| Compound | Symmetry | Method | Cell volume per atom [Å^3/atom] |
|---|---|---|---|
| Hf2ZrIn3 | Cmmm | MACE-MPA-0 (machine-learned potential) | 21.8 |
| La6Pd3PtGe4 | C2 | r2SCAN | 25.5 |
| Hg4Se3S | Cm | r2SCAN | 28.7 |
| BaSrIn4O8 | Pm | SevenNet-0 (machine-learned potential) | 15.9 |
| RuAg6IrPd | Imm2 | SevenNet-l3i5 (machine-learned potential) | 17.2 |
| NbCu4 | I4/m | r2SCAN | 12.8 |
| Sc4AsP2Se | P4/mmm | LDA | 18.4 |
| LuTlS2 | R-3m | PBEsol | 24.0 |